Simulation summary

Formula	Space group	Case	Theory	Remark	Result
rock-salt SnP	Fm-3m	-	DFT-PBE	-	density of states N(E) averaged over approximately E_F ± 0.4 eV 0.354 states/eV per atom; arithmetic mean of the Voigt and Reuss shear moduli 38.11 GPa; Young's modulus (Voigt–Reuss–Hill average) 97.68 GPa; stiffness matrix element C11 156.1 GPa; stiffness matrix element C12 33.75 GPa; stiffness matrix element C44 27.48 GPa
Si4GeC3	P-43m	neutral silicon antisite on the germanium site, 32-atom cell	DFT-PBE	-	density of states N(E) averaged over approximately E_F ± 0.4 eV 0.101 states/eV per atom
HfMgB4	Pmmm	substitutional titanium impurity at the hafnium site, 25% Ti	rSCAN	-	density of states N(E) averaged over approximately E_F ± 0.4 eV 0.217 states/eV per atom
AlTiNi2	Fm-3m	neutral missing aluminum atom, 32-atom cell	PW91	-	density of states N(E) averaged over approximately E_F ± 0.4 eV 0.784 states/eV per atom
HfSn2TeSe5	-	sheet	DFT (LDA)	-	density of states N(E) averaged over approximately E_F ± 0.4 eV 0.214 states/eV per atom
cubic tantalum(IV) carbide	-	neutral missing tantalum atom, 32-atom cell	DFT-PBE	-	density of states N(E) averaged over approximately E_F ± 0.4 eV 0.311 states/eV per atom
Mg3Sb2P4	P-43m	neutral missing antimony atom (site 2 of 2), 36-atom cell	DFT-r2SCAN	-	density of states N(E) averaged over approximately E_F ± 0.4 eV 0.169 states/eV per atom
AuMg3	P6_3/mmc	substitutional mercury impurity at the gold site, 1 in 8	DFT-PBE	-	density of states N(E) averaged over approximately E_F ± 0.4 eV 0.295 states/eV per atom
Ir2MoZrSi2	Pmn2_1	substitutional nickel impurity at the iridium site (site 1 of 2), 1 in 8	DFT (LDA)	-	density of states N(E) averaged over approximately E_F ± 0.4 eV 0.532 states/eV per atom
MoTaS4	P-6m2	-	DFT (LDA)	-	density of states N(E) averaged over approximately E_F ± 0.4 eV 0.336 states/eV per atom
AlMgB4	Immm	neutral missing magnesium atom, 24-atom cell	rev-vdW-DF2	-	density of states N(E) averaged over approximately E_F ± 0.4 eV 0.198 states/eV per atom
Hf3CN2	P2/m	-	optB88-vdW	-	density of states N(E) averaged over approximately E_F ± 0.4 eV 0.250 states/eV per atom
AlCu6Ti	Pmm2	-	SCAN	-	density of states N(E) averaged over approximately E_F ± 0.4 eV 0.422 states/eV per atom
ZrNi4Zn	F-43m	neutral Zr vacancy, 24-atom cell	DFT-PBE	-	density of states N(E) averaged over approximately E_F ± 0.4 eV 0.754 states/eV per atom
VWC2	Pmm2	-	DFT-PBEsol	-	density of states N(E) averaged over approximately E_F ± 0.4 eV 0.667 states/eV per atom
MnFe2Ni9	P2/m	Pt substituting for Ni (site 2 of 4), 1 in 18	DFT-PBE	-	density of states N(E) averaged over approximately E_F ± 0.4 eV 0.808 states/eV per atom; spin polarization around the Fermi energy -38.84 %; net spin magnetisation per cell 29.43 μB; maximum site-projected spin moment 3.296 μB
Ti3HfN4	P4/mmm	neutral missing hafnium atom, 32-atom cell	DFT-PBE	-	density of states N(E) averaged over approximately E_F ± 0.4 eV 0.364 states/eV per atom
Ni2Pd	I4/mmm	substitutional zinc impurity at the nickel site, 1 in 18	DFT-PBE	-	density of states N(E) averaged over approximately E_F ± 0.4 eV 1.431 states/eV per atom; spin polarization around the Fermi energy -60.94 %; net spin magnetisation per cell 13.32 μB; maximum site-projected spin moment 0.740 μB
TiHfSi2	P2_1/m	substitutional scandium impurity at the hafnium site, under -0.8% of biaxial strain in the (001) plane (on the ordered crystal's own axes), 12.5% Sc	DFT-PBE	-	density of states N(E) averaged over approximately E_F ± 0.4 eV 0.372 states/eV per atom
GaLaMg	P31m	-	DFT-PBEsol	-	density of states N(E) averaged over approximately E_F ± 0.4 eV 0.536 states/eV per atom
eta2-CuAl	-	substitutional zinc impurity at the copper site (site 3 of 3), 1 in 15	DFT-PBEsol	-	density of states N(E) averaged over approximately E_F ± 0.4 eV 0.207 states/eV per atom
Nb6InSn	Pm-3	neutral Sn-on-In antisite, 32-atom cell	DFT-PBE	doubtful	density of states N(E) averaged over approximately E_F ± 0.4 eV 1.157 states/eV per atom
HfZr2N3	P-3m1	-	DFT-r2SCAN	-	density of states N(E) averaged over approximately E_F ± 0.4 eV 0.254 states/eV per atom
Ta5NbN6	P-62m	C substituting for N (next to 1 Nb and 4 Ta), 16.7% C	DFT (LDA)	-	density of states N(E) averaged over approximately E_F ± 0.4 eV 0.118 states/eV per atom
Pd2Zr3Hf3Si8	Pm	substitutional aluminum impurity at the silicon site (site 3 of 8), 12.5% Al	DFT-PBE	-	density of states N(E) averaged over approximately E_F ± 0.4 eV 0.404 states/eV per atom
NbSi2C3	I-4m2	neutral interstitial copper, 30-atom cell	DFT-r2SCAN	-	density of states N(E) averaged over approximately E_F ± 0.4 eV 0.314 states/eV per atom
TaWTe4	P-6m2	neutral Ta vacancy, 24-atom cell	rev-vdW-DF2	doubtful	density of states N(E) averaged over approximately E_F ± 0.4 eV 0.307 states/eV per atom
TaScGe4	F222	-	DFT-r2SCAN	-	density of states N(E) averaged over approximately E_F ± 0.4 eV 0.336 states/eV per atom
Al10MoW	P312	-	DFT-r2SCAN	-	density of states N(E) averaged over approximately E_F ± 0.4 eV 0.177 states/eV per atom
NbTi2N3	I4/mmm	substitutional tin impurity at the niobium site, 1 in 5	DFT-PBEsol	-	density of states N(E) averaged over approximately E_F ± 0.4 eV 0.436 states/eV per atom
Sn2Au3Ag3	P-6m2	substitutional bismuth impurity at the tin site (site 2 of 2), 1 in 6	DFT-r2SCAN	-	density of states N(E) averaged over approximately E_F ± 0.4 eV 0.264 states/eV per atom
LuB2C2	P4/mbm	-	DFT-PBEsol	-	density of states N(E) averaged over approximately E_F ± 0.4 eV 0.152 states/eV per atom; arithmetic mean of the Voigt and Reuss shear moduli 131.0 GPa; Young's modulus (Voigt–Reuss–Hill average) 321.0 GPa; stiffness matrix element C11 559.6 GPa; stiffness matrix element C12 247.6 GPa; stiffness matrix element C13 32.48 GPa